First-principles data

At the r2SCAN+rVV10 level, TiFeCoAl (F-43m) shows an enthalpy of formation of -0.5 eV per atom.
At the r2SCAN+rVV10 level, K2Ga7Sn (No. 115) shows a computed energy gap of 0.0 eV.
At the r²SCAN level, CaY2Sb2Te (No. 71) shows an enthalpy of formation of -1.5 eV per atom.
At the r²SCAN level, Zr4Fe6CoAl (P-3m1) shows a ρ of 7.24 g/cm³, a signed distance to the hull of all other phases (positive above) of 22 meV atom⁻¹, a cohesive energy of 5.18 eV per atom and a density of states at the Fermi energy of 0.64 per eV per atom.
According to r²SCAN, Ac2Pd6Si (No. 225) has an enthalpy of formation of -0.9 eV per atom.
According to r2SCAN+U+rVV10, Cu10Al11SiO23F (No. 6) has an enthalpy of formation of -2.5 eV per atom.
At the r²SCAN level, TaNi4Bi (No. 129) shows an incompressibility of 73 GPa.
At the r2SCAN+rVV10 level, Zn4Se3F2 (No. 141) shows a V/N of 19 A^3/atom.
At the r²SCAN level, a (112)-oriented La4Cu2Te3 surface (No. 36) shows a surface energy of 0.8 J m-2.
According to DD-r2SCANH with spin-orbit coupling, lutetium orthoaluminate perovskite has a computed energy gap of 9.2 eV.
At the r2SCAN+rVV10, against HSE06's band edges level, the point defect H_i in MgHgZn2Te4 (No. 82) shows a donor transition level below the conduction band minimum of 0.71 eV, an acceptor transition level relative to the valence band maximum of 1.06 eV, a min(ET − EV, EC − ET) for the deepest defect level of 0.71 eV and a ΔE_form(H_i, q = +1) at the VBM of 0.91 eV.
According to r²SCAN, K3Ca12Bi4Se3Br9 (No. 155) has a ρ of 4.01 g/cm³, a signed distance to the hull of all other phases (positive above) of 91 meV atom⁻¹ and a cohesive energy of 3.59 eV per atom.
At the r2SCAN+rVV10 level, a (312)-oriented Li2Mg2Hg3Al2S9 surface (No. 1) shows a surface energy of 0.6 J m-2.
According to r²SCAN, HfSnO4 (No. 65) has a V/N of 12 A^3/atom.
At the r²SCAN level, LiRuO3 (No. 12) shows an incompressibility of 92 GPa.
According to HSE06, K2CuPO4 (C2/m) has an enthalpy of formation of -2.0 eV per atom.
According to r²SCAN, PdHfTi2S6 (P312) has a ρ of 4.99 g/cm³, a signed distance to the hull of all other phases (positive above) of 33 meV atom⁻¹, a cohesive energy of 5.19 eV per atom and a density of states at the Fermi energy of 0.30 per eV per atom.
At the r²SCAN level, the (010) surface of Cu2Te3 (Pmma) shows a WF of 4.9 eV.
At the HSE06 level, InAsS (No. 156) shows a computed Eg^dir of 0.25 eV and a computed Eg^SOC of 0.23 eV.
According to r²SCAN, the (010) surface of CsTiV2W8Si22N44 (Pm) has a surface energy of 0.1 J m-2.
At the r2SCAN+rVV10 level, the (10-1) surface of TlBi11O6F24 (P1) shows a surface energy of 0.5 J m-2.
According to r2SCAN+rVV10, Li3InO3 (No. 1) has a net magnetization of 0.0 μB per atom.
When La2CdO2Se2 (P42/nmc) is measured, the band gap is 3.3 eV (tetragonal, approximate). At the r²SCAN level, La2CdO2Se2 (No. 137) shows a computed energy gap of 2.6 eV.
At the r²SCAN level, La2FeIr3 (No. 166) shows a V/N of 19 A^3/atom.